Calculated properties

Calculations on the (112) facet of Er4Pt3Ga (Pmm2, #25) with r²SCAN yield a surface energy of 1.31 J/m2.